Simulation summary

According to r2SCAN+rVV10, Sr2Lu2S5 (No. 8) has a volume of 24 Å³/atom.

At the r2SCAN meta-GGA level, CeMo3Ru3B5 (No. 174) shows a volume of 12 Å³/atom.

According to r2SCAN meta-GGA, MnCuAl (No. 107) has a volume of 14 Å³/atom.

At the r2SCAN+rVV10 level, Eu2NiO4 (No. 139) shows a volume of 12 Å³/atom.